HSE06 on r2SCAN geometries gives an O atom (bonded to 1 In, 1 Ga and 2 Zn; 2.70 Å from the defect) at interstitial H (charge -1; as a hydroxyl; nearest metals Zn at 2.1 Å, Zn at 2.3 Å, Ga at 2.3 Å, In at 2.7 Å and In at 3.0 Å) in amorphous indium gallium zinc oxide with an atomic ratio of In:Ga:Zn = 2:1:1 (remark: such values missed their lab check; a learned potential made the glass; it may ionize in a larger cell; metals trap two of the electrons, and in HSE06 such forms are almost never as stable as charge +1; the sign means little, as η is near 1) a ¹⁷O quadrupole coupling C_Q (eQV_zz/h) of 2.89 MHz. DFT (r2SCAN) predicts that an O atom (bonded to 2 In and 2 Zn at 1.94 to 2.32 Å) (the higher in coupling of 2 such) in amorphous In-Ga-Zn oxide (In:Ga:Zn = 2:1:3) (defect-free, quenched sample 2) (remark: such values missed their lab check; a learned potential made the glass) has a ¹⁷O quadrupole coupling C_Q (eQV_zz/h) of -1.30 MHz and a quadrupolar asymmetry parameter ηQ of 0.12.